DFT results

rhombohedral Al₈C₃N₄ [R3̄m], Cu(Al) (next to 1 C and 3 N), on 1 of 24 sublattice sites
functional: r2SCAN
substitution energy E_sub: 4.91 eV

AlFe₂, (0001)-oriented film, approximately 10 Å thick, {111} in cubic notation
functional: HSE06
magnetization M: 1.78 Bohr magnetons per atom

tetragonal zinc oxide (ZnO) [I4cm], (110) facet, thickness t = 13.5 Å
functional: r²SCAN+rVV10
ionization energy: 6.11 eV
lab value: ZnO (P63mc): ionisation energy = 7.47 eV

trigonal C₂Ga₂MnMo₃(112̄0) slab [P3m1], thickness t = 7.5 Å
functional: SOGGA
calculated electronic band gap: 0.00 eV

rhombohedral AsInTeZn(112̄0) slab [R3m], thickness t = 10.7 Å
functional: LDA
calculated lowest direct band-gap energy E_dir: 0.791 eV

trigonal Nb₃V₈Zr [P3m1], Ta(V) (site 2 of 4), on 1 of 24 sublattice sites
functional: PBEsol
substitution energy E_sub: 0.19 eV

Ti5Ru3 [P4/mmm], (110) surface, 4.3 Å film
functional: HSE06
calculated electronic band gap: 0.00 eV

monoclinic Co₃FeTi₁₂ [C2/m]
functional: r2SCAN
calculated density: 5.654 g/cm3
mean distance to the closest neighbouring atom: 2.535 Å
lattice parameter a: 10.17 Å
lattice parameter b: 8.834 Å
unit-cell parameter c: 5.347 Å
conventional unit cell angle β: 99.40 deg